Experiment gives Al3Sc2Y3O12 (Ia-3d) a band gap of 6.0 eV (garnet, 298 K). YSAG (Al3Sc2Y3O12) (using the r²SCAN-relaxed structure) was studied in G0W0 and the Bethe-Salpeter equation, for the lowest exciton, which may be dark or indirect, where its calculated optical gap equals 6.39 eV.